low-density amorphous InGaZnO₄ (4.75 g/cm³), O atom (neighbours Ga at 1.88 Å (which has 4 O), Ga at 1.95 Å (4 O), Ga at 2.02 Å (4 O); 1.68 Å from the defect) at an O vacancy (charge +2; the missing O was bonded to 1 In and 2 Ga; nearest metals Ga at 1.9 Å, Ga at 2.0 Å, In at 2.4 Å, Ga at 3.3 Å and Ga at 3.5 Å) by r2SCAN (remark: such values missed their lab check; a learned potential made the glass) => ¹⁷O quadrupolar coupling constant C_Q 5.83 MHz, asymmetry parameter η of the electric field gradient tensor 0.30
Si (silicon) (Fd3̄m, #227), (111) cleavage with Bi replacing Si atoms at the fracture plane, Bi coverage 1.95 atoms nm⁻² or 1 per 4 primitive 1×1 cells, no net cell charge, cleavage through a 2.36 Å interlayer gap by r2SCAN => cohesive stress at a rigid separation of 2.2 Å 2.16 GPa
cubic yttrium oxide, Vac_O–Vac_O center, charge -1, spin 1/2, about C2 symmetry, nucleus: Y with 4 O at 2.31 to 2.34 Å, with the most spin by HSE06 => atomic spin population (Voronoi partitioning) 0.325 electrons, PAW-sphere s spin population of the atom 0.006 electrons, site-projected net spin of p character (PAW sphere) 0.054 electrons, d-orbital spin population in the atom's PAW sphere 0.134 electrons, atomic f spin population ρf (PAW sphere) 0.001 electrons
C₆H₅N₃ in an aqueous medium, singlet, protonated at ring N; ligand, in any protonation state: benzotriazole by B3LYP-D4/C-PCM with no outer waters => harmonic wavenumber of the highest-frequency mode 3591 cm^-1
a-Si₃N₄ slab terminated by NH₂ (4.3 nm⁻²) and NH (4.3 nm⁻²), inhibitor layer of butylamine (bound by BuNH2 → C4H11N*), 1.16 nm² of surface per supercell by optB88-vdW//r2SCAN+rVV10 (remark: r2SCAN+rVV10 missed its lab check on layers' densities and losses; another form might fill its gaps; one patch of a glass that a learned potential made; sensitive to the site; the slab has a lower form) => stepwise reaction energy per added molecule for a coverage increase from 0.9 to 1.7 molecules/nm² -0.77 eV, stepwise reaction energy per added molecule for a coverage increase from 1.7 to 2.6 molecules/nm² 0.27 eV
CO on the Si-terminated tetragonal MoSi₂(112) surface at an initial O coverage of 12.1 atoms/nm², slab area 1.24 × 10⁻¹⁴ cm² per cell by r2SCAN+rVV10//rev-vdW-DF2 (remark: the same calculation in rev-vdW-DF2 missed its lab check on clean surfaces; the surface itself rearranges; the layer has a lower arrangement that the search missed; may include a further rebuilding of the surface) => E_ads (negative if bound) -1.12 eV, ΔΔE_ads vs. clean surface (positive = weaker binding) -0.41 eV
the gas-phase dissociative electron attachment e⁻ + AlCl3(NMe3) → AlCl3⁻ + NMe3 by ωB97M-V//ωB97X-D3(BJ) (remark: not checked against measurements) => thermochemical reaction threshold ΔE(0 K) 0.65 eV
gas-phase dissociative ionization e⁻ + Sn(CH2tBu)Cl3 → SnCl3⁺ + CH2tBu + 2 e⁻ by ωB97M-V//ωB97X-D3(BJ) (remark: not checked against measurements) => thermochemical reaction threshold ΔE(0 K) 11.58 eV